Formula	Space group	Functional	Remark	Result
half-Heusler LaPdBi	-	r2SCAN + spin-orbit coupling	The undoped crystal's own electrons and holes change the coefficient by 10 μV/K or more up to 10¹⁸ per cm³ at 300 K, up to 10¹⁹ at 600 K and up to 10²⁰ at 900 K, and the second set's often at heavier doping and lower temperature too. Those values, of which some even have their sign reversed, hang on the gap, and on giving electrons and holes the same relaxation time. HSE06 gives these bands a gap of 0.24 eV	undoped carriers of each sign (300 K) 9.2e+17 per cm³; undoped carriers of each sign (600 K) 1.2e+19 per cm³; undoped carriers of each sign (900 K) 3.8e+19 per cm³
D022 TaAl3	I4/mmm	r2SCAN + spin-orbit coupling	The undoped crystal's own electrons and holes change the coefficient by 10 μV/K or more up to 10²¹ per cm³ at 300 K, up to 10²¹ at 600 K and up to 10²¹ at 900 K, and the second set's often at heavier doping and lower temperature too. Those values, of which some even have their sign reversed, hang on the overlap, and on giving electrons and holes the same relaxation time. HSE06 gives these bands no gap	undoped carriers of each sign (300 K) 3.4e+20 per cm³; undoped carriers of each sign (600 K) 4.5e+20 per cm³; undoped carriers of each sign (900 K) 5.7e+20 per cm³
ScSbS3	No. 11	HSE06 + spin-orbit coupling	-	undoped carriers of each sign (600 K) 1.9e+14 per cm³; undoped carriers of each sign (900 K) 2.5e+16 per cm³
MgZrN2 (magnesium zirconium nitride)	No. 166	r2SCAN + spin-orbit coupling	-	undoped carriers of each sign (900 K) 2.7e+16 per cm³
Cu3POSe3	No. 8	HSE06 + spin-orbit coupling	-	undoped carriers of each sign (600 K) 1e+14 per cm³; undoped carriers of each sign (900 K) 1.5e+16 per cm³
AgInSeS	No. 9	HSE06 + spin-orbit coupling	-	undoped carriers of each sign (900 K) 1.4e+16 per cm³
antifluorite K2PtCl6	-	r2SCAN + spin-orbit coupling	-	undoped carriers of each sign (900 K) 4.9e+15 per cm³
Hg2Ge2AsP3	No. 5	r2SCAN + spin-orbit coupling	The undoped crystal's own electrons and holes change the coefficient by 10 μV/K or more up to 10¹⁸ per cm³ at 300 K, up to 10¹⁹ at 600 K and up to 10¹⁹ at 900 K, and the second set's often at heavier doping and lower temperature too. Those values, of which some even have their sign reversed, hang on the gap, and on giving electrons and holes the same relaxation time. r2SCAN usually makes a gap too narrow. HSE06 gives these bands a gap of 0.49 eV	undoped carriers of each sign (300 K) 9e+16 per cm³; undoped carriers of each sign (600 K) 8.5e+17 per cm³; undoped carriers of each sign (900 K) 3e+18 per cm³
NbIrS4	Pmn21	r2SCAN + spin-orbit coupling	The undoped crystal's own electrons and holes change the coefficient by 10 μV/K or more up to 10¹⁸ per cm³ at 300 K, up to 10²⁰ at 600 K and up to 10²⁰ at 900 K, and the second set's often at heavier doping and lower temperature too. Those values, of which some even have their sign reversed, hang on the gap, and on giving electrons and holes the same relaxation time. r2SCAN usually makes a gap too narrow. HSE06 gives these bands a gap of 0.85 eV	undoped carriers of each sign (300 K) 1.1e+17 per cm³; undoped carriers of each sign (600 K) 9.7e+18 per cm³; undoped carriers of each sign (900 K) 5.4e+19 per cm³
CdZn4Te4Se	No. 44	r2SCAN + spin-orbit coupling	-	undoped carriers of each sign (900 K) 3.3e+15 per cm³
CdGaSbTe	R3m	r2SCAN + spin-orbit coupling	The undoped crystal's own electrons and holes change the coefficient by 10 μV/K or more up to 10¹⁸ per cm³ at 300 K, up to 10¹⁹ at 600 K and up to 10¹⁹ at 900 K, and the second set's often at heavier doping and lower temperature too. Those values, of which some even have their sign reversed, hang on the gap, and on giving electrons and holes the same relaxation time. r2SCAN usually makes a gap too narrow. HSE06 gives these bands a gap of 0.41 eV	undoped carriers of each sign (300 K) 6.5e+16 per cm³; undoped carriers of each sign (600 K) 7.8e+17 per cm³; undoped carriers of each sign (900 K) 2.9e+18 per cm³
Cu2CdSnTe3S	No. 8	HSE06 + spin-orbit coupling	-	undoped carriers of each sign (300 K) 3.4e+13 per cm³; undoped carriers of each sign (600 K) 4.9e+16 per cm³; undoped carriers of each sign (900 K) 8.1e+17 per cm³
YAuSn	P63mc	HSE06 + spin-orbit coupling	-	undoped carriers of each sign (300 K) 2.1e+20 per cm³; undoped carriers of each sign (600 K) 2.4e+20 per cm³; undoped carriers of each sign (900 K) 2.8e+20 per cm³
Ge4Te3S	P2/c	HSE06 + spin-orbit coupling	-	undoped carriers of each sign (600 K) 6.6e+16 per cm³; undoped carriers of each sign (900 K) 1.6e+18 per cm³
InPSe3S	No. 1	r2SCAN + spin-orbit coupling	-	undoped carriers of each sign (900 K) 6e+14 per cm³
half-Heusler ScPdBi	No. 216	r2SCAN + spin-orbit coupling	The undoped crystal's own electrons and holes change the coefficient by 10 μV/K or more up to 10¹⁹ per cm³ at 300 K, up to 10²⁰ at 600 K and up to 10²⁰ at 900 K, and the second set's often at heavier doping and lower temperature too. Those values hang on the gap, and on giving electrons and holes the same relaxation time. HSE06 gives these bands a gap of 0.24 eV	undoped carriers of each sign (300 K) 1.8e+18 per cm³; undoped carriers of each sign (600 K) 2.3e+19 per cm³; undoped carriers of each sign (900 K) 6.8e+19 per cm³
Cd2TeSe	No. 160	r2SCAN + spin-orbit coupling	The undoped crystal's own electrons and holes change the coefficient by 10 μV/K or more up to 10¹⁸ per cm³ at 600 K and up to 10¹⁹ at 900 K, and the second set's often at heavier doping and lower temperature too. Those values, of which some even have their sign reversed, hang on the gap, and on giving electrons and holes the same relaxation time. r2SCAN usually makes a gap too narrow. HSE06 gives these bands a gap of 0.77 eV	undoped carriers of each sign (300 K) 6.4e+14 per cm³; undoped carriers of each sign (600 K) 1.3e+17 per cm³; undoped carriers of each sign (900 K) 1.1e+18 per cm³
Hg2CdTe2S	No. 36	HSE06 + spin-orbit coupling	-	undoped carriers of each sign (300 K) 2.2e+14 per cm³; undoped carriers of each sign (600 K) 7.6e+16 per cm³; undoped carriers of each sign (900 K) 7.2e+17 per cm³
Ba3AsN	No. 194	r2SCAN + spin-orbit coupling	The undoped crystal's own electrons and holes change the coefficient by 10 μV/K or more up to 10¹⁸ per cm³ at 900 K, and the second set's often at heavier doping and lower temperature too. Those values hang on the gap, and on giving electrons and holes the same relaxation time. r2SCAN usually makes a gap too narrow. HSE06 gives these bands a gap of 1.40 eV	undoped carriers of each sign (600 K) 1.2e+15 per cm³; undoped carriers of each sign (900 K) 9.2e+16 per cm³
skutterudite CoP3	-	HSE06 + spin-orbit coupling	-	undoped carriers of each sign (300 K) 1.8e+17 per cm³; undoped carriers of each sign (600 K) 3e+18 per cm³; undoped carriers of each sign (900 K) 1.1e+19 per cm³
GeSbS	Pnna	r2SCAN + spin-orbit coupling	-	undoped carriers of each sign (900 K) 1.3e+16 per cm³
ScSe2 (scandium selenide)	No. 12	r2SCAN + spin-orbit coupling	The undoped crystal's own electrons and holes change the coefficient by 10 μV/K or more up to 10¹⁹ per cm³ at 600 K and up to 10¹⁹ at 900 K, and the second set's often at heavier doping and lower temperature too. Those values hang on the gap, and on giving electrons and holes the same relaxation time. r2SCAN usually makes a gap too narrow. HSE06 gives these bands a gap of 0.87 eV	undoped carriers of each sign (300 K) 9.7e+15 per cm³; undoped carriers of each sign (600 K) 1.3e+18 per cm³; undoped carriers of each sign (900 K) 9.2e+18 per cm³
Ba-Pb compound BaPb	No. 63	HSE06 + spin-orbit coupling	-	undoped carriers of each sign (300 K) 4.4e+20 per cm³; undoped carriers of each sign (600 K) 4.8e+20 per cm³; undoped carriers of each sign (900 K) 5.6e+20 per cm³
tetragonal LaBiOS2	-	r2SCAN + spin-orbit coupling	The undoped crystal's own electrons and holes change the coefficient by 10 μV/K or more up to 10¹⁸ per cm³ at 600 K and up to 10¹⁹ at 900 K, and the second set's often at heavier doping and lower temperature too. Those values, of which some even have their sign reversed, hang on the gap, and on giving electrons and holes the same relaxation time. r2SCAN usually makes a gap too narrow. HSE06 gives these bands a gap of 0.68 eV	undoped carriers of each sign (300 K) 2.6e+15 per cm³; undoped carriers of each sign (600 K) 7e+17 per cm³; undoped carriers of each sign (900 K) 5.9e+18 per cm³